Simulation summary

NbW (Cmmm) | r2SCAN | bulk modulus B0: 244 GPa
HfAu9 (#12) | r2SCAN | bulk modulus B0: 156 GPa
Fe3B4 (#71) | r2SCAN | bulk modulus B0: 265 GPa
Sc2Zn3Ga3 (#47) | r2SCAN | bulk modulus B0: 89 GPa
La2Mg2Sb3 (#12) | r2SCAN+rVV10 | bulk modulus B0: 52 GPa
Zr2CrFe3 (#38) | r2SCAN | bulk modulus B0: 119 GPa
MgRuSb (#129) | r2SCAN | bulk modulus B0: 97 GPa
V3Ru4Si (#166) | r2SCAN | bulk modulus B0: 267 GPa
Lu2Pt (#62) | r2SCAN+rVV10 | bulk modulus B0: 90 GPa
Li4Sc2O5 (#160) | r2SCAN | bulk modulus B0: 106 GPa
NiCu2Zn5 (#123) | r2SCAN+rVV10 | bulk modulus B0: 140 GPa
LiGe2N3 (#36) | r2SCAN | bulk modulus B0: 136 GPa
Fe3Ni12Rh (#123) | r2SCAN | bulk modulus B0: 213 GPa
Cu2HfSe3 (C2/m) | r2SCAN+rVV10 | bulk modulus B0: 59 GPa
Ta2V2C3 (#166) | r2SCAN | bulk modulus B0: 272 GPa
SrGa2As2 (#166) | r2SCAN+rVV10 | bulk modulus B0: 61 GPa
V4Ni5 (#139) | r2SCAN | bulk modulus B0: 199 GPa
K2Sn2Se5 (#15) | r2SCAN | bulk modulus B0: 23 GPa
Cd3TeSe2 (#9) | r2SCAN+rVV10 | bulk modulus B0: 50 GPa
Sr4V4O11 (#6) | r2SCAN | bulk modulus B0: 140 GPa
K6Na3AlSb4 (#194) | r2SCAN+rVV10 | bulk modulus B0: 20 GPa
Ce7O12 (#148) | r2SCAN | bulk modulus B0: 146 GPa
NaSbSe2 (R-3m) | r2SCAN+rVV10 | bulk modulus B0: 42 GPa
Fe5Sn (P-3m1) | r2SCAN | bulk modulus B0: 148 GPa
Bi2Ge3Se6 (R3m) | r2SCAN+D4 | bulk modulus B0: 29 GPa
BaCu2Ge (#194) | r2SCAN | bulk modulus B0: 59 GPa
Co3FeS8 (R-3) | r2SCAN | bulk modulus B0: 124 GPa
SrNi2Cd (#51) | r2SCAN | bulk modulus B0: 57 GPa
SrCa3Hf4O12 (#6) | r2SCAN+rVV10 | bulk modulus B0: 172 GPa
NdCu3Ga4O12 (#204) | r2SCAN+U | bulk modulus B0: 218 GPa
Mg3Al2N4 (#15) | r2SCAN | bulk modulus B0: 140 GPa
Ag2CdSnSe3S (Cm) | r2SCAN+rVV10 | bulk modulus B0: 54 GPa